First-principles data

PBEsol run on tetragonal CuO2Sr finished: density of states within about 0.4 eV of the Fermi energy = 0.212 states/eV per atom
LDA run on As3CV5 (P6_3/mcm, hexagonal) finished: density of states within about 0.4 eV of the Fermi energy = 0.887 states/eV per atom